DFT results

SiO₂ (silicon dioxide) in P1, #1, uniaxial strain ∥ [100]: +2%, transverse dimensions constant
functional: PET-OMat-S+D3(BJ) (machine-learned potential)
ΔE vs. the undeformed cell: 2.619 meV/atom
uniaxial stress (tension positive): 2.465 GPa

α-NbPd₃, +2.4% isotropic strain within the (001) plane
functional: PET-MAD-S 1.6 (machine-learned potential)
ΔE vs. the undeformed cell: 13.73 meV/atom
⟨σ_∥⟩ (tension positive): 5.730 GPa

TaMo₇ in P4/mmm, #123, -1.6% uniaxial deformation along [110]
functional: GGA-PBEsol
ΔE vs. the undeformed cell: 5.179 meV/atom
uniaxial stress (tension positive): -6.627 GPa

CoRh₃Bi₄P₄ in P1, #1, -3% isotropic strain within the (100) plane
functional: CHGNet 0.3.0 (machine-learned potential)
ΔE vs. the undeformed cell: 7.944 meV/atom
⟨σ_∥⟩ (tension positive): -2.208 GPa

stannite copper cadmium tin selenide in I4̄2m, #121, -3% uniaxial deformation along [100]
functional: BEEF-vdW
ΔE vs. the undeformed cell: 2.235 meV/atom
uniaxial stress (tension positive): -0.880 GPa

ScSbSe₃, two-dimensional (2D) nanosheet, both in-plane lattice constants changed by +1.6%
functional: PET-OMAD-S (machine-learned potential)
ΔE vs. the undeformed cell: 3.582 meV/atom
average in-plane stress (tensile positive): 1.307 N/m

Co₂Pt₂Cu₃ in C2/m, #12, +1.5% isotropic strain within the (001) plane
functional: EAM (force field)
ΔE vs. the undeformed cell: 4.181 meV/atom
⟨σ_∥⟩ (tension positive): 3.645 GPa

gaspéite (nickel(II) carbonate), +2% uniaxial deformation along [11̄00]
functional: MACE-MPA-0 (machine-learned potential)
remark: not the ground state
ΔE vs. the undeformed cell: 2.367 meV/atom
uniaxial stress (tension positive): 4.141 GPa